Simulation summary

With r2SCAN on HSE06 geometries, we obtain for the Pt_Mg defect in MgO [Fm-3m] (charge +1, spin 1/2, about D4h symmetry, nucleus: O with 1 Pt at 2.06 Å and 5 Mg at 2.13 to 2.18 Å, 2.06 Å from the atom with the most spin, mean of 4 alike) (remark: in a test radical the isotropic part was over 25% off the all-electron value) an isotropic ¹⁷O hyperfine coupling a of -9.49 MHz and an axial ¹⁷O hyperfine coupling b (A∥ = a + 2b) of -2.63 MHz.
Calculations on the (Si_Hf + N_O) complex in hafnon (HfSiO₄) (charge 0, spin 1/2, about Cs symmetry, nucleus: O with 1 Si at 1.63 Å and 2 Hf at 2.12 to 2.28 Å, 2.92 Å from the atom with the most spin, mean of 2 alike) with DD-PBE0 on HSE06 geometries yield an isotropic ¹⁷O hyperfine coupling a of -1.03 MHz, an axial ¹⁷O hyperfine coupling b (A∥ = a + 2b) of -1.87 MHz, a quadrupole coupling eQVzz/h of ¹⁷O of -3.13 MHz and a net spin on the atom (in its Voronoi cell) of 0.009 electrons.
With r2SCAN on HSE06 geometries, we obtain for the (Si_Ga + Mg_Ga) complex in beta-Ga₂O₃ (charge +1, spin 1/2, on the Ga site with 4 O at a mean 1.84 Å and the Ga site with 6 O at a mean 2.00 Å, about C1 symmetry, nucleus: O with 3 Ga at 1.85 to 1.94 Å, 2.72 Å from the atom with the most spin) (remark: in a test radical the isotropic part was over 25% off the all-electron value) an isotropic ¹⁷O hyperfine coupling a of -10.8 MHz and an axial ¹⁷O hyperfine coupling b (A∥ = a + 2b) of -11.4 MHz.
Calculations on the (Ge_Y + F_O) complex in bixbyite Y₂O₃ (charge -1, spin 1/2, on the Y site with 6 O at a mean 2.28 Å, about C1 symmetry, nucleus: O with 3 Y at 2.13 to 2.22 Å, 3.39 Å from the atom with the most spin) with r2SCAN on HSE06 geometries (remark: in a test radical the isotropic part was over 25% off the all-electron value) yield an isotropic ¹⁷O hyperfine coupling a of -12.6 MHz and an axial ¹⁷O hyperfine coupling b (A∥ = a + 2b) of -2.13 MHz.
With DFT-HSE06, we obtain for the (Sr_La + Si_La) complex in hexagonal La₂O₃ (charge +1, spin 1/2, about C1 symmetry, nucleus: O with 4 La at 2.37 to 2.45 Å, 2.88 Å from the atom with the most spin) (remark: a lower, rearranged state exists) an isotropic ¹⁷O hyperfine coupling a of -4.50 MHz, an axial ¹⁷O hyperfine coupling b (A∥ = a + 2b) of -5.85 MHz, a quadrupole coupling eQVzz/h of ¹⁷O of -0.81 MHz, a field-gradient asymmetry η of 0.12, a net spin on the atom (in its Voronoi cell) of 0.032 electrons and a net s spin on the atom (in its PAW sphere) of 0.001 electrons.
Calculations on the (Si_Zr + F_O) complex in monoclinic ZrO₂ (charge 0, spin 1/2, on the O site with 4 Zr at a mean 2.21 Å, about C1 symmetry, nucleus: O with 3 Zr at 2.08 to 2.18 Å, 2.67 Å from the atom with the most spin) with PBEsol on HSE06 geometries (remark: this charge is never the stable one) yield an isotropic ¹⁷O hyperfine coupling a of -23.2 MHz, an axial ¹⁷O hyperfine coupling b (A∥ = a + 2b) of -3.12 MHz, a quadrupole coupling eQVzz/h of ¹⁷O of 0.75 MHz and a net spin on the atom (in its Voronoi cell) of 0.038 electrons.
With r2SCAN on HSE06 geometries, we obtain for the Rh_Al defect in alpha-Al₂O₃ [R-3c] (charge +1, spin 1/2, about C1 symmetry, nucleus: O with 3 Al at 1.86 to 2.01 Å and 1 Rh at 1.94 Å, 1.94 Å from the atom with the most spin) (remark: in a test radical the isotropic part was over 25% off the all-electron value) an isotropic ¹⁷O hyperfine coupling a of -11.8 MHz and an axial ¹⁷O hyperfine coupling b (A∥ = a + 2b) of -13.1 MHz.
Calculations on La on Hf's site next to Si on Hf's site in monoclinic HfO2 [P21/c] (charge 0, spin 1/2, about C1 symmetry, nucleus: O with 1 Si at 1.74 Å, 1 Hf at 2.26 Å and 1 La at 2.60 Å, 2.1 Å from the atom with the most spin) with r2SCAN on HSE06 geometries (remark: a lower, rearranged state exists; in a test radical the isotropic part was over 25% off the all-electron value) yield an isotropic ¹⁷O hyperfine coupling a of -92.6 MHz and an axial ¹⁷O hyperfine coupling b (A∥ = a + 2b) of -67.8 MHz.
With r2SCAN on HSE06 geometries, we obtain for the (Hᵢ + Ga_Hf) complex in ordered Hf₀.₅Zr₀.₅O₂ [Pc] (polar orthorhombic phase, Hf and Zr in alternate (001) planes, charge -1, spin 1/2, about C1 symmetry, nucleus: O with 1 H at 1.02 Å, 2 Zr at 2.17 to 2.29 Å and 1 Hf at 2.19 Å, 2.91 Å from the atom with the most spin) (remark: this charge is never the stable one; in a test radical the isotropic part was over 25% off the all-electron value) an isotropic ¹⁷O hyperfine coupling a of -75.7 MHz and an axial ¹⁷O hyperfine coupling b (A∥ = a + 2b) of -14.0 MHz.
With DD-PBE0 on HSE06 geometries, we obtain for the (Sn_Si + P_Si) complex in alpha-quartz SiO₂ (charge 0, spin 1/2, about C1 symmetry, nucleus: O with 1 Si at 1.59 Å and 1 Sn at 1.97 Å, 1.97 Å from the atom with the most spin) an isotropic ¹⁷O hyperfine coupling a of -50.4 MHz, an axial ¹⁷O hyperfine coupling b (A∥ = a + 2b) of -4.08 MHz, a quadrupole coupling eQVzz/h of ¹⁷O of -5.47 MHz and a net spin on the atom (in its Voronoi cell) of 0.027 electrons.
With DFT-HSE06, we obtain for the Mo_Ge defect in rutile GeO₂ (charge 0, spin 1, about D2h symmetry, nucleus: O with 2 Ge at 1.86 to 1.88 Å and 1 Mo at 1.99 Å, 1.99 Å from the atom with the most spin, mean of 4 alike) an isotropic ¹⁷O hyperfine coupling a of 1.69 MHz, an axial ¹⁷O hyperfine coupling b (A∥ = a + 2b) of -2.30 MHz, a quadrupole coupling eQVzz/h of ¹⁷O of 5.83 MHz, a field-gradient asymmetry η of 0.85, a net spin on the atom (in its Voronoi cell) of 0.066 electrons and a net p spin on the atom (in its PAW sphere) of 0.018 electrons.
Calculations on the Tc_Ti defect in rutile (TiO₂) (charge -2, spin 3/2, about Cs symmetry, nucleus: O with 2 Ti at 1.93 to 1.95 Å and 1 Tc at 2.00 Å, 2.0 Å from the atom with the most spin) with r2SCAN on HSE06 geometries (remark: this charge is never the stable one; in a test radical the isotropic part was over 25% off the all-electron value) yield an isotropic ¹⁷O hyperfine coupling a of -1.86 MHz and an axial ¹⁷O hyperfine coupling b (A∥ = a + 2b) of 1.27 MHz.